Calculated properties

Task: estimate the PBEsol result for monoclinic ordered Y2NBr1.5Cl1.5 (#8).
Answer: heat of formation -2.13 eV/atom

Q: What does PBEsol give for CdZn4S4Se (I-4m2)?
A: The heat of formation is -0.75 eV/atom.

Task: estimate the r2SCAN+SOC result for monoclinic Nb2Se (#12) (remark: doubtful: it includes the strain energy of another functional's geometry).
Answer: heat of formation -0.62 eV/atom

Experimentally, In2Te (phase not stated) has a formation enthalpy of -19 kcal/mol (298 K).
Q: What does optB88-vdW give for monoclinic In2Te (#12) (remark: doubtful: it includes the strain energy of another functional's geometry)?
A: The heat of formation is -0.19 eV/atom.

Q: What does BEEF-vdW give for rhombohedral MgHf2C (#160) (remark: doubtful: it includes the strain energy of another functional's geometry)?
A: The heat of formation is -0.48 eV/atom.

Q: What does AM05 give for orthorhombic ordered Zr1.5Ti0.5TaGe2 (#38) (remark: doubtful: it includes the strain energy of another functional's geometry)?
A: The heat of formation is -0.75 eV/atom.

Q: What does HSE06 give for monoclinic BaLiBiTe3 (#11)?
A: The heat of formation is -1.06 eV/atom.

Task: estimate the r²SCAN result for orthorhombic ScZr2Fe (#62).
Answer: heat of formation 0.05 eV/atom

Task: estimate the LDA result for monoclinic Mn2CoIrNi5 (#8) (remark: doubtful: it includes the strain energy of another functional's geometry).
Answer: heat of formation 0.11 eV/atom

Q: What does rVV10 give for an isolated sheet of tetragonal Ta2Se (#129) (1 layer)?
A: The heat of formation is -0.32 eV/atom.

Task: estimate the MACE-MPA-0 (machine-learned potential) result for monoclinic Ca2TiSiSe2O12 (#5).
Answer: heat of formation -2.14 eV/atom

Q: What does r²SCAN give for YAg2In (Fm-3m)?
A: The heat of formation is -0.42 eV/atom.

Q: What does PBEsol give for monoclinic ordered Cd0.3Hg0.1Zn0.6S (#6)?
A: The heat of formation is -0.66 eV/atom.

Task: estimate the r2SCAN+D3(BJ) result for tetragonal CaIn2Ir4Ge4 (#121).
Answer: heat of formation -0.53 eV/atom

Q: What does vdW-DF3-opt2 give for orthorhombic SrYCuSeTe2 (#63) (remark: doubtful: it includes the strain energy of another functional's geometry)?
A: The heat of formation is -1.35 eV/atom.

Q: What does PBEsol give for orthorhombic Cu4CrFeSi2Se8 (#38)?
A: The heat of formation is -0.22 eV/atom.

Task: estimate the r2SCAN+D3(BJ)-ATM result for orthorhombic Ag3CuIn (#62) (remark: doubtful: it includes the strain energy of another functional's geometry).
Answer: heat of formation 0.01 eV/atom

Task: estimate the optB88-vdW result for Cs2AgAuBr6 (I4/mmm).
Answer: heat of formation -1.41 eV/atom

Task: estimate the PBEsol result for Mn2FeB2 (P4/mbm).
Answer: heat of formation -0.45 eV/atom

Task: estimate the HSE06 result for monoclinic Ca3Y3As2PS3 (#8).
Answer: heat of formation -1.99 eV/atom

Q: What does PET-OMAD-S (machine-learned potential) give for tetragonal Y2Pt2Bi (#127)?
A: The heat of formation is -1.10 eV/atom.

Q: What does LDA give for monoclinic ordered In0.125Ga0.375Al0.5Sb (#5) (remark: doubtful: it includes the strain energy of another functional's geometry)?
A: The heat of formation is -0.13 eV/atom.

Q: What does PBEsol give for stannite Cu2HgGeS4 (I-42m)?
A: The heat of formation is -0.34 eV/atom.

Q: What does AM05 give for monoclinic Hf3Ni2Si2Ge2 (#8) (remark: doubtful: it includes the strain energy of another functional's geometry)?
A: The heat of formation is -0.75 eV/atom.

Task: estimate the vdW-DF result for cubic CsRb2CrF6 (#225) (remark: doubtful: it includes the strain energy of another functional's geometry).
Answer: heat of formation -3.09 eV/atom

Task: estimate the r²SCAN result for Zr3VTe8 (R-3m) (remark: doubtful: it includes the strain energy of another functional's geometry).
Answer: heat of formation -0.88 eV/atom

Q: What does LDA give for orthorhombic H4Hg2N2BrCl (#25) (remark: doubtful: it includes the strain energy of another functional's geometry)?
A: The heat of formation is -0.54 eV/atom.

Task: estimate the PBEsol result for hexagonal HfAu2Al (#194).
Answer: heat of formation -0.53 eV/atom

Q: What does WC give for BaNi3Zn2 (P6/mmm)?
A: The heat of formation is -0.14 eV/atom.

Task: estimate the vdW-DF3-opt2 result for Pd2Au3Sn2 (C2/m) (remark: doubtful: it includes the strain energy of another functional's geometry).
Answer: heat of formation -0.25 eV/atom

Q: What does HSE06 give for Sr3CaAg8Al8 (I4mm)?
A: The heat of formation is -0.22 eV/atom.

Q: What does HSE06 give for hexagonal TiAg2 (#191) (remark: doubtful: it includes the strain energy of another functional's geometry)?
A: The heat of formation is 0.17 eV/atom.